{"formula": "Mg2Se3S", "sg": "Pm", "xc": "r2SCAN", "volume [Å³ per atom]": 23.7}
{"formula": "Sr2Ru4SiGe3", "sg": "Amm2", "xc": "vdW-DF2", "volume [Å³ per atom]": 21.0}
{"formula": "wolframite-type NiMoO₄", "xc": "PBEsol", "remark": "not the ground state", "volume [Å³ per atom]": 10.2}
{"formula": "Zr₄RuAlN₂", "sg": "P-6m2, No. 187", "xc": "PET-MAD-S 1.6 (machine-learned potential)", "volume [Å³ per atom]": 15.8}
{"formula": "Sc₂AsPO₆", "sg": "R3m, No. 160", "xc": "r²SCAN+D3(BJ)", "volume [Å³ per atom]": 14.2}
{"formula": "Ba₃Ga₂O₆", "sg": "I4/mmm, No. 139", "xc": "SevenNet-0 (machine-learned potential)", "volume [Å³ per atom]": 16.1}
{"formula": "Sn₂TaSe₄Te₂", "sg": "C2/m, No. 12", "case": "-0.5% (001) biaxial strain", "xc": "LDA", "volume [Å³ per atom]": 25.4}
{"formula": "Ir₃Au", "sg": "R-3m, No. 166", "xc": "LDA", "volume [Å³ per atom]": 14.5}
{"formula": "Ru3Ir", "sg": "Pmm2", "xc": "LDA", "volume [Å³ per atom]": 13.2}
{"formula": "Pt₆SnPb₅", "sg": "R32, No. 155", "case": "-0.75% (0001) biaxial strain", "xc": "PBEsol", "volume [Å³ per atom]": 21.4}
{"formula": "NbMnRuIr", "sg": "F-43m, No. 216", "case": "+0.5% (111) biaxial strain", "xc": "HSE06", "volume [Å³ per atom]": 15.1}
{"formula": "Zr₃S₂Se₄", "sg": "P-3m1, No. 164", "case": "-1% (0001) biaxial strain", "xc": "rVV10", "volume [Å³ per atom]": 24.8}